Calculated properties

When NH2N adsorbed on Hf/N-terminated HfN(100) is calculated with rev-vdW-DF2, the minimum bond length from adsorbed-species nitrogen to surface hafnium is 2.14 Å, the adsorbate N–N bond length is 1.43 Å and the largest N-H bond length inside the adsorbate is 1.04 Å.
When Hf(NEtMe)4 adsorbed on amorphous HfO2 with 6.7 OH per nm² (molecular adsorbate, areal density 0.42 nm⁻²) is calculated with r2SCAN+rVV10 (remark: partly dissociated, with a bond stretched by over 18%; one small patch, and a learned potential made the glass; at best metastable, as a reacted form is lower in r2SCAN+rVV10), the min. d(N–Hf), adsorbate N to surface Hf is 2.37 Å, the min. d(Hf–O), adsorbate Hf to surface O is 2.25 Å, the largest change in d(Hf–N) from the free to the adsorbed molecule is 0.383 Å, the largest change in d(C–N) from the free to the adsorbed molecule is 0.035 Å and the largest change in d(C–H) from the free to the adsorbed molecule is -0.017 Å.